We ran r2SCAN on an a-Hf0.8Ga0.2O1.9/GaN gate stack (remark: a learned potential made the glass) and found that its mass density of the insulator is 8.43 g cm⁻³ and its ε_inf (insulator) is 4.05.
When amorphous La0.6Hf0.4O1.7 on GaN is calculated with r2SCAN (remark: a learned potential made the glass), the mass density of the insulator is 7.21 g cm⁻³ and the ε_inf (insulator) is 4.13.
When amorphous Ga0.8Ge0.2O1.6 on GaN is calculated with r2SCAN (remark: a learned potential made the glass), the mass density of the insulator is 4.74 g cm⁻³ and the ε_inf (insulator) is 3.23.
We ran r2SCAN on amorphous Ge0.5Nb0.5O1.37N0.59 on 4H-SiC (remark: a learned potential made the glass) and found that its mass density of the insulator is 4.10 g cm⁻³ and its ε_inf (insulator) is 4.24.